Computed values

low-cristobalite SiO2(101) (single-silanol coverage: 4.9 nm⁻²), band of the antisymmetric C-H stretch of CH3 bonded to In (4 modes per cell) at the reacting site after the step Hf-O-H* + InMe3 → Hf-O-InMe2* + CH4 (earlier: HfCl4 binds at O-H and loses Cl as HCl, then H2O replaces the grafted group's Cl with OH, releasing HCl (three times)), slab model with a cell area of 1.6 nm² by r2SCAN+rVV10 (remark: the product may have lower forms) → mean bond length ⟨r⟩ of the stretching bonds 1.091 Å, bond-parallel Cartesian force constant k∥ between the two bonded atoms 30.9 eV/Å²